DD-PBE0 on HSE06 geometries run on rutile SnO2 [P42/mnm], In on Sn's site next to N on O's site, charge +3, spin 1/2, about C1 symmetry, nucleus: Sn with 6 O at 2.00 to 2.24 Å, 3.16 Å from the atom with the most spin (remark: the isotropic part lacks core polarization) finished: isotropic ¹¹⁹Sn hyperfine coupling constant A_iso = -198 MHz, ¹¹⁹Sn dipolar hyperfine coupling T (A∥ = a_iso + 2T) = -16.9 MHz